Computed values

Ca1 Ge2 O7 Zr1 [C2], negative charge carriers (e⁻) by r2SCAN+SOC -> Seebeck coefficient at 300 K (doping 1e+18 per cm³) -408 μV/K, Seebeck coefficient at 300 K (doping 1e+19 per cm³) -218 μV/K, Seebeck coefficient at 300 K (doping 1e+20 per cm³) -71 μV/K, Seebeck coefficient at 300 K (doping 1e+21 per cm³) -30 μV/K
Mg<sub>2</sub>Rh<sub>5</sub>GaB<sub>2</sub> (magnesium rhodium gallium boride) [P4/mbm], mobile holes (h⁺) by r2SCAN+SOC (remark: The undoped crystal's own electrons and holes change the coefficient by 10 μV/K or more up to 10²¹ per cm³ at 300 K, up to 10²¹ at 600 K and up to 10²¹ at 900 K, and the second set's often at heavier doping and lower temperature too. Those values hang on the overlap, and on giving electrons and holes the same relaxation time. r2SCAN can close a real gap) -> Seebeck coefficient at 300 K (doping 1e+18 per cm³) 11 μV/K, Seebeck coefficient at 300 K (doping 1e+19 per cm³) 11 μV/K, Seebeck coefficient at 300 K (doping 1e+20 per cm³) 11 μV/K, Seebeck coefficient at 300 K (doping 1e+21 per cm³) 10 μV/K
Ag<sub>3</sub>Sc<sub>3</sub>ZrS<sub>8</sub> (silver scandium zirconium sulfide) [R-3m], mobile holes (h⁺) by HSE06+SOC -> Seebeck coefficient at 300 K (doping 1e+18 per cm³) 632 μV/K, Seebeck coefficient at 300 K (doping 1e+19 per cm³) 436 μV/K, Seebeck coefficient at 300 K (doping 1e+20 per cm³) 247 μV/K, Seebeck coefficient at 300 K (doping 1e+21 per cm³) 69 μV/K
Mg2 N8 Si5 [Cc], negative charge carriers (e⁻) by r2SCAN+SOC -> Seebeck coefficient at 300 K (doping 1e+18 per cm³) -386 μV/K, Seebeck coefficient at 300 K (doping 1e+19 per cm³) -197 μV/K, Seebeck coefficient at 300 K (doping 1e+20 per cm³) -61 μV/K
cesium trifluoromethoxide [P2<sub>1</sub>/c], negative charge carriers (e⁻) by r2SCAN+SOC -> Seebeck coefficient at 300 K (doping 1e+18 per cm³) -416 μV/K, Seebeck coefficient at 300 K (doping 1e+19 per cm³) -224 μV/K, Seebeck coefficient at 300 K (doping 1e+20 per cm³) -74 μV/K
gold(I) sulfide [Pn-3m], mobile holes (h⁺) by r2SCAN+SOC -> Seebeck coefficient at 300 K (doping 1e+18 per cm³) 415 μV/K, Seebeck coefficient at 300 K (doping 1e+19 per cm³) 227 μV/K, Seebeck coefficient at 300 K (doping 1e+20 per cm³) 95 μV/K, Seebeck coefficient at 300 K (doping 1e+21 per cm³) 46 μV/K
calcium metagermanate [C2/c], negative charge carriers (e⁻) by r2SCAN+SOC -> Seebeck coefficient at 300 K (doping 1e+18 per cm³) -389 μV/K, Seebeck coefficient at 300 K (doping 1e+19 per cm³) -200 μV/K, Seebeck coefficient at 300 K (doping 1e+20 per cm³) -62 μV/K
Na2CrO4 [Cmcm], electrons by HSE06+SOC -> Seebeck coefficient at 300 K (doping 1e+18 per cm³) -714 μV/K, Seebeck coefficient at 300 K (doping 1e+19 per cm³) -516 μV/K, Seebeck coefficient at 300 K (doping 1e+20 per cm³) -320 μV/K, Seebeck coefficient at 300 K (doping 1e+21 per cm³) -142 μV/K
hafnium oxide [Pbca], mobile holes (h⁺) by r2SCAN+SOC -> Seebeck coefficient at 300 K (doping 1e+18 per cm³) 699 μV/K, Seebeck coefficient at 300 K (doping 1e+19 per cm³) 501 μV/K, Seebeck coefficient at 300 K (doping 1e+20 per cm³) 303 μV/K, Seebeck coefficient at 300 K (doping 1e+21 per cm³) 106 μV/K
fluoborite (Mg<sub>3</sub>(BO<sub>3</sub>)F<sub>3</sub>), negative charge carriers (e⁻) by HSE06+SOC -> Seebeck coefficient at 300 K (doping 1e+18 per cm³) -407 μV/K, Seebeck coefficient at 300 K (doping 1e+19 per cm³) -216 μV/K, Seebeck coefficient at 300 K (doping 1e+20 per cm³) -70 μV/K
AgMgAlF<sub>6</sub> (silver magnesium aluminum fluoride) [P-31c], negative charge carriers (e⁻) by r2SCAN+SOC -> Seebeck coefficient at 300 K (doping 1e+18 per cm³) -425 μV/K, Seebeck coefficient at 300 K (doping 1e+19 per cm³) -232 μV/K, Seebeck coefficient at 300 K (doping 1e+20 per cm³) -78 μV/K
In1 La1 O1 P1 [R-3m], mobile holes (h⁺) by r2SCAN+SOC -> Seebeck coefficient at 300 K (doping 1e+18 per cm³) 602 μV/K, Seebeck coefficient at 300 K (doping 1e+19 per cm³) 404 μV/K, Seebeck coefficient at 300 K (doping 1e+20 per cm³) 209 μV/K, Seebeck coefficient at 300 K (doping 1e+21 per cm³) 55 μV/K
Ba<sub>2</sub>CaGa<sub>2</sub>P<sub>4</sub> (barium calcium gallium phosphide) [C2/m], mobile holes (h⁺) by HSE06+SOC -> Seebeck coefficient at 300 K (doping 1e+18 per cm³) 620 μV/K, Seebeck coefficient at 300 K (doping 1e+19 per cm³) 422 μV/K, Seebeck coefficient at 300 K (doping 1e+20 per cm³) 230 μV/K, Seebeck coefficient at 300 K (doping 1e+21 per cm³) 59 μV/K
Tl2HgSnSe4 [I-42m], electrons by r2SCAN+SOC (remark: The undoped crystal's own electrons and holes change the coefficient by 10 μV/K or more up to 10¹⁸ per cm³ at 900 K, and the second set's often at heavier doping and lower temperature too. Those values hang on the gap, and on giving electrons and holes the same relaxation time. r2SCAN usually makes a gap too narrow. HSE06 gives these bands a gap of 0.91 eV) -> Seebeck coefficient at 300 K (doping 1e+18 per cm³) -512 μV/K, Seebeck coefficient at 300 K (doping 1e+19 per cm³) -316 μV/K, Seebeck coefficient at 300 K (doping 1e+20 per cm³) -137 μV/K, Seebeck coefficient at 300 K (doping 1e+21 per cm³) -37 μV/K
thallium(I) oxalate [P2<sub>1</sub>/c], negative charge carriers (e⁻) by r2SCAN+SOC -> Seebeck coefficient at 300 K (doping 1e+18 per cm³) -634 μV/K, Seebeck coefficient at 300 K (doping 1e+19 per cm³) -437 μV/K, Seebeck coefficient at 300 K (doping 1e+20 per cm³) -247 μV/K, Seebeck coefficient at 300 K (doping 1e+21 per cm³) -98 μV/K
Ag1 Ba2 Cu1 F2 S2 [P-4m2], mobile holes (h⁺) by HSE06+SOC -> Seebeck coefficient at 300 K (doping 1e+18 per cm³) 634 μV/K, Seebeck coefficient at 300 K (doping 1e+19 per cm³) 435 μV/K, Seebeck coefficient at 300 K (doping 1e+20 per cm³) 237 μV/K, Seebeck coefficient at 300 K (doping 1e+21 per cm³) 57 μV/K
Ca3Si2P4 [P21/c], holes by HSE06+SOC -> Seebeck coefficient at 300 K (doping 1e+18 per cm³) 451 μV/K, Seebeck coefficient at 300 K (doping 1e+19 per cm³) 257 μV/K, Seebeck coefficient at 300 K (doping 1e+20 per cm³) 92 μV/K, Seebeck coefficient at 300 K (doping 1e+21 per cm³) 33 μV/K
Hg<sub>2</sub>ZnTe<sub>3</sub> (mercury zinc telluride) [Cc], negative charge carriers (e⁻) by HSE06+SOC -> Seebeck coefficient at 300 K (doping 1e+18 per cm³) -114 μV/K, Seebeck coefficient at 300 K (doping 1e+19 per cm³) -38 μV/K
AuInSe<sub>2</sub> (gold indium selenide) [I-42m], negative charge carriers (e⁻) by HSE06+SOC -> Seebeck coefficient at 300 K (doping 1e+18 per cm³) -371 μV/K, Seebeck coefficient at 300 K (doping 1e+19 per cm³) -185 μV/K, Seebeck coefficient at 300 K (doping 1e+20 per cm³) -68 μV/K, Seebeck coefficient at 300 K (doping 1e+21 per cm³) -32 μV/K
lithium niobite [R3m], negative charge carriers (e⁻) by r2SCAN+SOC -> Seebeck coefficient at 300 K (doping 1e+18 per cm³) -730 μV/K, Seebeck coefficient at 300 K (doping 1e+19 per cm³) -532 μV/K, Seebeck coefficient at 300 K (doping 1e+20 per cm³) -337 μV/K, Seebeck coefficient at 300 K (doping 1e+21 per cm³) -157 μV/K
BaSr<sub>2</sub>Ti<sub>2</sub>O<sub>7</sub> (barium strontium titanium oxide) [I4/mmm], negative charge carriers (e⁻) by r2SCAN+SOC -> Seebeck coefficient at 300 K (doping 1e+18 per cm³) -538 μV/K, Seebeck coefficient at 300 K (doping 1e+19 per cm³) -341 μV/K, Seebeck coefficient at 300 K (doping 1e+20 per cm³) -157 μV/K, Seebeck coefficient at 300 K (doping 1e+21 per cm³) -28 μV/K
PrRhC2 [Amm2], electrons by r2SCAN+SOC (remark: The undoped crystal's own electrons and holes change the coefficient by 10 μV/K or more up to 10²¹ per cm³ at 300 K, up to 10²¹ at 600 K and up to 10²¹ at 900 K, and the second set's often at heavier doping and lower temperature too. Those values hang on the overlap, and on giving electrons and holes the same relaxation time. r2SCAN can close a real gap) -> Seebeck coefficient at 300 K (doping 1e+18 per cm³) -7 μV/K, Seebeck coefficient at 300 K (doping 1e+19 per cm³) -7 μV/K, Seebeck coefficient at 300 K (doping 1e+20 per cm³) -7 μV/K, Seebeck coefficient at 300 K (doping 1e+21 per cm³) -8 μV/K
Ag1 Bi1 S1 Se1 [P6<sub>3</sub>mc], mobile holes (h⁺) by r2SCAN+SOC (remark: The undoped crystal's own electrons and holes change the coefficient by 10 μV/K or more up to 10¹⁹ per cm³ at 600 K and up to 10²⁰ at 900 K, and the second set's often at heavier doping and lower temperature too. Those values, of which some even have their sign reversed, hang on the gap, and on giving electrons and holes the same relaxation time. r2SCAN usually makes a gap too narrow. HSE06 gives these bands a gap of 0.85 eV) -> Seebeck coefficient at 300 K (doping 1e+18 per cm³) 695 μV/K, Seebeck coefficient at 300 K (doping 1e+19 per cm³) 498 μV/K, Seebeck coefficient at 300 K (doping 1e+20 per cm³) 305 μV/K, Seebeck coefficient at 300 K (doping 1e+21 per cm³) 138 μV/K
Ag2 Hg1 Se4 Si1 [I-42m], mobile holes (h⁺) by HSE06+SOC -> Seebeck coefficient at 300 K (doping 1e+18 per cm³) 590 μV/K, Seebeck coefficient at 300 K (doping 1e+19 per cm³) 392 μV/K, Seebeck coefficient at 300 K (doping 1e+20 per cm³) 201 μV/K, Seebeck coefficient at 300 K (doping 1e+21 per cm³) 65 μV/K
HfTi2Pd4As4 [Pm], electrons by HSE06+SOC -> Seebeck coefficient at 300 K (doping 1e+18 per cm³) 3 μV/K, Seebeck coefficient at 300 K (doping 1e+19 per cm³) 3 μV/K, Seebeck coefficient at 300 K (doping 1e+20 per cm³) 0 μV/K, Seebeck coefficient at 300 K (doping 1e+21 per cm³) -28 μV/K
CuRhS<sub>2</sub> (copper rhodium sulfide) [R-3m], negative charge carriers (e⁻) by HSE06+SOC -> Seebeck coefficient at 300 K (doping 1e+18 per cm³) -520 μV/K, Seebeck coefficient at 300 K (doping 1e+19 per cm³) -323 μV/K, Seebeck coefficient at 300 K (doping 1e+20 per cm³) -145 μV/K, Seebeck coefficient at 300 K (doping 1e+21 per cm³) -43 μV/K
chalcopyrite Ga<sub>0.5</sub>Al<sub>0.5</sub>As, mobile holes (h⁺) by r2SCAN+SOC -> Seebeck coefficient at 300 K (doping 1e+18 per cm³) 467 μV/K, Seebeck coefficient at 300 K (doping 1e+19 per cm³) 274 μV/K, Seebeck coefficient at 300 K (doping 1e+20 per cm³) 116 μV/K, Seebeck coefficient at 300 K (doping 1e+21 per cm³) 46 μV/K
La<sub>3</sub>NbO<sub>7</sub> (lanthanum niobium oxide) [Cmcm], negative charge carriers (e⁻) by HSE06+SOC -> Seebeck coefficient at 300 K (doping 1e+18 per cm³) -680 μV/K, Seebeck coefficient at 300 K (doping 1e+19 per cm³) -482 μV/K, Seebeck coefficient at 300 K (doping 1e+20 per cm³) -283 μV/K, Seebeck coefficient at 300 K (doping 1e+21 per cm³) -88 μV/K
Na2HgPb [F-43m], holes by r2SCAN+SOC (remark: The undoped crystal's own electrons and holes change the coefficient by 10 μV/K or more up to 10²⁰ per cm³ at 300 K, up to 10²¹ at 600 K and up to 10²¹ at 900 K, and the second set's often at heavier doping and lower temperature too. Those values, of which some even have their sign reversed, hang on the overlap, and on giving electrons and holes the same relaxation time. r2SCAN can close a real gap. HSE06 gives these bands no gap) -> Seebeck coefficient at 300 K (doping 1e+18 per cm³) -16 μV/K, Seebeck coefficient at 300 K (doping 1e+19 per cm³) -16 μV/K, Seebeck coefficient at 300 K (doping 1e+20 per cm³) -15 μV/K, Seebeck coefficient at 300 K (doping 1e+21 per cm³) 13 μV/K
thoreaulite (SnTa<sub>2</sub>O<sub>6</sub>), negative charge carriers (e⁻) by HSE06+SOC -> Seebeck coefficient at 300 K (doping 1e+18 per cm³) -717 μV/K, Seebeck coefficient at 300 K (doping 1e+19 per cm³) -518 μV/K, Seebeck coefficient at 300 K (doping 1e+20 per cm³) -320 μV/K, Seebeck coefficient at 300 K (doping 1e+21 per cm³) -120 μV/K
NaC<sub>3</sub>H<sub>2</sub>O<sub>3</sub>N<sub>3</sub>·H<sub>2</sub>O [P-1], mobile holes (h⁺) by r2SCAN+SOC (remark: The holes are so heavy that they may hop rather than move in bands, which the calculation assumes) -> Seebeck coefficient at 300 K (doping 1e+18 per cm³) 783 μV/K, Seebeck coefficient at 300 K (doping 1e+19 per cm³) 584 μV/K, Seebeck coefficient at 300 K (doping 1e+20 per cm³) 386 μV/K, Seebeck coefficient at 300 K (doping 1e+21 per cm³) 188 μV/K
ordered MgTe<sub>0.5</sub>Se<sub>0.5</sub> [I-42d], mobile holes (h⁺) by r2SCAN+SOC -> Seebeck coefficient at 300 K (doping 1e+18 per cm³) 556 μV/K, Seebeck coefficient at 300 K (doping 1e+19 per cm³) 363 μV/K, Seebeck coefficient at 300 K (doping 1e+20 per cm³) 200 μV/K, Seebeck coefficient at 300 K (doping 1e+21 per cm³) 85 μV/K